Task: estimate the r2SCAN molecular dynamics result for the recoil ejection of SiH from the surface of Si0.5Ge0.5(100)-(2×1), with one H on each dimer atom (kick 50° from the outward normal at a random open azimuth to the group SiH as a whole, which has 3 Si-Ge bonds to the surface and whose Si lies 1.47 Å below the highest atom, 1.22 nm² cell at 0 K, one trajectory after a recoil of 8.626 eV, the departing fragment being the kicked atoms with any ligands that hung on them, less any that have broken away).
Answer: greatest force pulling the departing fragment back 2.58 eV/Å and rise of the departing fragment at the greatest force 0.92 Å